Mg₂CoNiAs₂ (space group Ibam, orthorhombic); r2SCAN meta-GGA; ρλ along the worst axis: 37.9 ×10⁻¹⁶ Ω m²
Pd₇SnSb₂Te₂ (space group I4/mmm, tetragonal); r2SCAN meta-GGA; partial DOS of Pd 4d states at E_F per eV and Pd atom: 0.22; partial DOS of Sn 5s states at E_F per eV and Sn atom: 0.032; partial DOS of Sn 5p states at E_F per eV and Sn atom: 0.29; partial DOS of Sb 5s states at E_F per eV and Sb atom: 0.049; partial DOS of Sb 5p states at E_F per eV and Sb atom: 0.39; partial DOS of Te 5s states at E_F per eV and Te atom: 0.022